Computed values

| crystal | system | functional | remark | Mo–N bond length [Å] | shortest Mo–Cl bond [Å] | Mo-Cl bond length (max) [Å] | Mo–O bond length to the surface [Å] | vertical offset Δz from the highest non-H atom of the pre-adsorption surface [Å] |
|---|---|---|---|---|---|---|---|---|
| α-cristobalite SiO2(101) with 4.9 single silanols per nm² | Mo atom (in Cl3H2MoN; bonded to N and 3 Cl, and to O of the surface) of the adsorbed product of the step O-MoCl4* + NH3 → O-MoCl3(NH2)* + HCl (earlier: MoCl5 binds at O-H and loses Cl as HCl), coverage 0.61 per nm² | r2SCAN+rVV10 | the product may have lower forms | 1.92 | 2.28 | 2.41 | 1.80 | 1.3 |